Calculated properties

## Ca3Ga3SbSi2O14 (P321)
r2SCAN results
energy above hull: 0.0 meV/atom
cohesive energy: 5.58 eV/atom
density: 4.28 g/cm³
formation energy with spin-orbit coupling: -2.686 eV/atom

## CuPt5Pd4 (P4/mmm)
r2SCAN results
net spin moment (with spin-orbit coupling): 0.00 μB per formula unit

## GaZnLa (P63/mmc)
r2SCAN results
elastic constant (C11): 146 GPa
elastic constant (C12): 33.1 GPa
elastic constant (C13): 44.2 GPa
elastic constant (C33): 77.7 GPa
elastic constant (C44): 52.6 GPa

## ordered IrGe0.5Si0.5 (P21/m)
r2SCAN results
formation energy: -0.53 eV per atom

## Nb2Ta3B6 (Cmmm)
r2SCAN results
states at the Fermi level: 0.24 per eV per atom

## Au2ZnO4 (I41/a)
r2SCAN results
nearest neighbours (Au–O): 2.01 Å
nearest neighbours (Zn–O): 2.08 Å

## ZnPdSr2 (R3m)
r2SCAN+rVV10 results
field gradient Vzz (Pd): 6.05 ×10²¹ V/m²
field gradient's asymmetry (Pd): 0.00
quadrupole coupling size (Pd): 96.6 MHz
highest NQR line (Pd): 29.0 MHz
field gradient Vzz (Zn): 7.32 ×10²¹ V/m²
field gradient's asymmetry (Zn): 0.00

## SrSnS2 (P4/mmm)
r2SCAN+rVV10 results
hydrostatic bulk modulus: 57.7 GPa

## AlMnSc2 (P4/mmm)
r2SCAN results
plasma frequency: 3.87 eV
rms Fermi velocity: 3.93 ×10⁵ m/s
resistivity times mean free path: 14.3 ×10⁻¹⁶ Ω m²
lowest plasma frequency: 3.24 eV
highest plasma frequency: 4.15 eV
resistivity times mean free path along best axis: 12.2 ×10⁻¹⁶ Ω m²

## SrPdIn4 (Cmcm)
r2SCAN results
interband ε2 (0.5 eV): 87
interband ε2 (0.75 eV): 54
interband ε2 (1 eV): 39
interband ε2 (1.25 eV): 39
interband ε2 (1.5 eV): 31
interband ε2 (2 eV): 18

## ZnAgRbSe2 (Cmme)
r2SCAN+rVV10 results
mean Bader charge (Rb): 0.83 e
mean Bader charge (Ag): 0.19 e
mean Bader charge (Zn): 0.79 e
mean Bader charge (Se): -0.90 e

## RbTa3O12Se2 (P-3m1)
r2SCAN results
electron mass (in the ab plane): 0.80 m_e